Ru(0001)-(2×2) with 0.25 ML of O in hcp sites, surface Ru atom (bonded to H, O and 9 Ru; 1.1 Å below the adsorbate-free surface's top heavy atom; one of 2 alike) beside reacted PH3 (split into PH2 (on Ru) and H (on Ru)), at a coverage of 0.99/nm² by r2SCAN on r2SCAN+rVV10 geometries (remark: other products may be lower) → ground-state q_Bader(Ru) 0.27 e, Bader charge on Ru in the core-hole state, including the charge of the hole -0.05 e
an isolated pair of neutral Te and Re atoms, lowest electronic state found, spin-unrestricted by scalar-relativistic r2SCAN → net number of unpaired spins at a separation of 1.8 Å 1, net number of unpaired spins at a separation of 2 Å 5, net number of unpaired spins at a separation of 2.2 Å 5, net number of unpaired spins at a separation of 2.4 Å 5
amorphous InGaZnO4 generated with a cooling rate of 3 K/ps, Ga atom (bonded to 4 O; 2.66 Å from the defect) at interstitial H (charge -1; as a hydroxyl; nearest metals Ga at 2.2 Å, In at 2.5 Å, Zn at 2.6 Å, Ga at 2.7 Å and Ga at 2.8 Å) by LAK on r2SCAN geometries (remark: such values missed their lab check; a learned potential made the glass; it may ionize in a larger cell; metals trap two of the electrons, and in HSE06 such forms are almost never as stable as charge +1; includes a lasting rearrangement of the glass) → nuclear quadrupole coupling constant C_Q of ⁷¹Ga 12.7 MHz
the gas-phase dissociative electron attachment e⁻ + TiO(OH) → Ti(OH)⁻ + O by ωB97M-V//ωB97X-D3(BJ) (remark: not checked against measurements) → minimum energy thermochemically required for the reaction at 0 K 6.02 eV